DFT results

β-Si3N4(0001) surface with 6.0 NH2 and 6.0 NH groups per nm², surface N atom (bonded to Si, and to W of the adsorbate; accepting an H bond from N; level with the adsorbate-free surface's top heavy atom) beside the adsorbed product of the step N-H* + WCl5 → N-WCl4* + HCl, at a coverage of 0.67/nm² by r²SCAN ΔSCF on r²SCAN+rVV10 geometries (remark: its lab check passed, but had no case like this; the product may have lower forms) => N 1s BE (vs. E_vac of the adsorbate-free surface, one-point calibration to experiment) 400.93 eV, N 1s relative binding energy (substrate line set to zero) 0.51 eV, initial-state term of ΔEB(N 1s) relative to the substrate line 0.91 eV, N 1s XPS shift due to final-state effects, measured from the substrate's own peak -0.40 eV